Calculated properties

Crystal & Case & Functional & Remark & Net Ir growth per cycle (200 °C) [atoms/nm²] & Net Ir growth per cycle (300 °C) [atoms/nm²] & Net Ir growth per cycle (400 °C) [atoms/nm²] \\
\hline
thermal atomic layer deposition of iridium on Ir(111) from Ir(hfac)(CO)2 followed by CH3CH2I and then H2 & doses: 10 Pa for 2 s then 100 Pa for 10 s then 100 Pa for 10 s, with 5 s purges, hfac: hexafluoroacetylacetonate & a mean-field microkinetic model on RPBE//rev-vdW-DF2 (worse than guessing on published processes) & this model missed its lab check; the model has no sink for the precursor's carbon, so any that stays limits growth; no growth of Ir, with solid C favoured; that may be false, as this functional puts deposition too far uphill & 0.00 & 0.00 & 0.00 \\